Formula, Symmetry, Method, Result, experimental value
Co3Sn2, Pnma, PBEsol, energy of formation -0.1 eV per atom, "Co3Sn2 (NiAs type, P63/mmc): formation enthalpy -56.4 kJ/mol, or -0.117 eV/atom (298 K)"
Pr4N3, R-3m, PBEsol, volume 20 Å³ per atom, -